Simulation summary

| crystal | symmetry | method | result |
|---|---|---|---|
| SnZn<sub>2</sub>Hf | No. 123 | r²SCAN | 5d-projected electron count per Hf site in the occupied bands 3.9; barycentre of the filled part of the Hf 5d band referenced to the Fermi energy -2.63 eV; 3d-projected electron count per Zn site in the occupied bands 9.9; barycentre of the filled part of the Zn 3d band referenced to the Fermi energy -7.89 eV; 5s-projected electron count per Sn site in the occupied bands 1.4; barycentre of the filled part of the Sn 5s band referenced to the Fermi energy -8.67 eV |
| Fe<sub>2</sub>Ca<sub>3</sub>O<sub>5</sub>Cl<sub>2</sub> | No. 139 | r²SCAN+U+rVV10 | magnetization M 0.00 μ_B/atom |
| K<sub>2</sub>PO<sub>4</sub> | No. 14 | r²SCAN shifted to the HSE06 gap | refractive index n (λ → ∞) 1.55; ε<sub>∞</sub> 2.40; refractive index at a wavelength of 589 nm 1.56; static electronic birefringence 0.066; birefringence (λ = 589 nm) 0.072; Abbe number (ν<sub>d</sub>) 68 |
| hafnium tritelluride | No. 11 | HSE | calculated bandgap energy 0.00 eV |
| neptunium tetrachloride | No. 141 | r²SCAN+rVV10 shifted to the HSE06 gap | direct absorption onset at α = 1 μm⁻¹ 2.81 eV; calculated blueshift of the absorption onset from the bandgap 0.21 eV; direct absorption onset at α = 10 μm⁻¹ 3.17 eV; α<sub>dir</sub>(589 nm) 0.00 per μm; ideal PCE at 0.5 μm absorber thickness (direct transitions only) 6.4 % |
| V<sub>2</sub>LiKO<sub>6</sub> | No. 15 | HSE | calculated bandgap energy 4.57 eV |
| Rh<sub>5</sub>Mg<sub>4</sub>Sc | No. 123 | r²SCAN | reflectance at 450 nm 49 %; reflectance at 550 nm 54 %; reflectance at 633 nm 56 %; reflectance at 650 nm 56 % |
| Sm2Mn2Fe15 | R-3m | r²SCAN | plasma frequency ω<sub>p</sub> 3.05 eV; rms band velocity at the Fermi level 2.44 ×10⁵ m/s; product of resistivity and mean free path 19.7 ×10⁻¹⁶ Ω m²; ω<sub>p</sub>,min 2.98 eV; largest intraband plasma frequency 3.20 eV; resistivity scaling figure of merit ρλ for the best axis 16.8 ×10⁻¹⁶ Ω m² |
| La6RuIr | R-3 | r²SCAN | maximum ρλ over the transport axes 30.7 ×10⁻¹⁶ Ω m² |
| SrMoON2 | Pmc21 | r²SCAN shifted to the HSE06 gap | refractive index for 589 nm light polarised parallel to the a-axis 4.70; refractive index n<sub>b</sub> at 589 nm 2.84; RI at 589 nm (along c) 2.63 |
| Ta<sub>2</sub>CrSr<sub>3</sub>O<sub>9</sub> | No. 164 | r²SCAN+U | average net Bader charge per Sr atom 1.63 e; average net Bader charge per Cr atom 1.85 e; average net Bader charge per Ta atom 2.81 e; average net Bader charge per O atom -1.37 e |
| InRbCsBr<sub>3</sub> | No. 65 | r²SCAN+rVV10 | 5p-projected electron count per Cs site in the occupied bands 6.0; band center ε_5p − E<sub>VBM</sub> of occupied Cs states -9.03 eV; 4p-projected electron count per Rb site in the occupied bands 6.0; band center ε_4p − E<sub>VBM</sub> of occupied Rb states -11.77 eV; 5s-projected electron count per In site in the occupied bands 1.7; band center ε_5s − E<sub>VBM</sub> of occupied In states -4.10 eV |
| Pt<sub>5</sub>RhB<sub>3</sub> | No. 12 | r²SCAN | average net Bader charge per Rh atom 0.01 e; average net Bader charge per Pt atom -0.23 e; average net Bader charge per B atom 0.37 e |
| CaMn2O2(PO4)2 | Fddd | r²SCAN+U | mean Mn spin magnetic moment including the spin polarization it induces 3 Bohr magnetons |
| IrY<sub>2</sub>Ge | No. 11 | r²SCAN | average net Bader charge per Y atom 1.66 e; average net Bader charge per Ir atom -2.10 e; average net Bader charge per Ge atom -1.22 e |
| Sn<sub>2</sub>ZnAu | No. 160 | r²SCAN | E<sub>f</sub> 0.03 eV/atom |
| CsCrN<sub>6</sub>H<sub>18</sub>Cl<sub>4</sub>O<sub>8</sub> | No. 148 | r²SCAN+U+rVV10 | ∂E<sub>g</sub>/∂p 95.6 meV/GPa; calculated ∂E<sub>g</sub>/∂(ln V) -2.09 eV; calculated a<sub>V</sub> (lowest direct gap) -2.10 eV; relative change in magnetic moment per unit volumetric strain, (dM/M)/(dV/V) 0.03; incompressibility K 21.9 GPa |
| Sc<sub>2</sub>TbRb<sub>3</sub>Se<sub>6</sub> | No. 12 | r²SCAN+rVV10 | E<sub>f</sub> -1.92 eV/atom |
| AuAg<sub>2</sub>Sr<sub>5</sub> | No. 140 | r²SCAN | ⟨V<sub>Bader</sub>⟩(Sr) 25.6 Å^3; ⟨V<sub>Bader</sub>⟩(Ag) 42.7 Å^3; ⟨V<sub>Bader</sub>⟩(Au) 58.9 Å^3 |
| NiC<sub>2</sub>N<sub>2</sub>H<sub>4</sub>S<sub>4</sub> | No. 14 | HSE | calculated bandgap energy 3.23 eV |
| Ru<sub>4</sub>CaB<sub>4</sub> | No. 137 | r²SCAN | abs. cross section per particle volume (small sphere in water, 400–700 nm) 13 μm²/μm³; abs. cross section per particle volume (small sphere in water, 700–1350 nm) 4.3 μm²/μm³ |
| CaInF5 | C2/c | HSE | calculated smallest direct band-gap energy E<sub>g</sub>,dir 7.39 eV; calculated fundamental gap including spin–orbit effects 7.37 eV |
| Ca3SnH2 | Cmcm | r²SCAN shifted to the HSE06 gap | refractive index for 589 nm light polarised parallel to the a-axis 3.81; refractive index n<sub>b</sub> at 589 nm 3.43; RI at 589 nm (along c) 3.21 |
| Pd<sub>4</sub>NbGe | No. 15 | r²SCAN | ⟨V<sub>Bader</sub>⟩(Nb) 13.6 Å^3; ⟨V<sub>Bader</sub>⟩(Pd) 15.9 Å^3; ⟨V<sub>Bader</sub>⟩(Ge) 13.9 Å^3 |